crystal & symmetry & theory & electron effective mass [m_0] \\
\hline
C2 Ca3 Se1 Si1 & Cmmm & HSE06 & 0.28 \\